DFT results

wurtzite AlN (P6_3mc, hexagonal), Y–C complex (Y(Al)–C(N)), charge 0, spin 1/2, about C3v symmetry, nucleus: Al with 3 N at 1.88 to 1.89 Å and 1 C at 1.94 Å, 1.94 Å from the atom with the most spin, mean of 3 alike by hybrid DFT (HSE06) (remark: the isotropic part lacks core polarization) → principal ²⁷Al hyperfine coupling of smallest magnitude -26.3 MHz, aluminum-27 A-tensor principal value ranked second by magnitude -29.8 MHz, largest-magnitude principal component of A(²⁷Al) -30.8 MHz